First-principles data

CoNiGeSi (P2_1), (100) face, slab thickness = 9.2 Å by DFT-PBE -> work function 4.67 eV
Ca2N (dicalcium nitride) (R-3m), (11-20) face, slab thickness = 9.0 Å by PBE+D3(BJ) -> work function 2.34 eV; vs observed: Ca2N (R-3m): work function 2.6 eV (plane perpendicular to the anionic electron layer)
RuCoSi2, thin film exposing the (001) face, ~9 Å thick, outermost Ru replaced by Pt by DFT-PBE -> work function 4.76 eV
Ba2N (dibarium nitride) (R-3m), (11-20) face, slab thickness = 6.0 Å by DFT-PBE -> work function 2.12 eV
PtAs2 (platinum diarsenide) (P-3m1), (11-20) face, slab thickness = 9.0 Å by DFT-PBE -> work function 4.76 eV
TaGeSi (P3212), (0001) surface, 8.9 Å film by DFT-r2SCAN -> work function 4.33 eV
fcc ruthenium, (111) face, slab thickness = 6.6 Å by DFT-PBEsol -> work function 5.35 eV; vs observed: Ru (hcp, P63/mmc): work function 4.52 eV (photoelectric)
HfNb2TiC4 (C2/m), (010) face, slab thickness = 4.7 Å by DFT (LDA) -> work function 4.17 eV
Sn4Ge3 (C2/m), (001) surface, 12.3 Å film by DFT-PBE -> work function 4.16 eV
AuZnGa, thin film exposing the (10-10) face, thickness t ≈ 12 Å (ordered-cell indices), Ag substitution at the outermost Au sites by DFT-r2SCAN -> work function 4.55 eV
Hf3C2N (Immm), (010) surface, 9.1 Å film by AM05 -> work function 3.04 eV
CuSe2 (copper diselenide) (Pnnm), (010) face, slab thickness = 6.1 Å by DFT-PBE -> work function 5.10 eV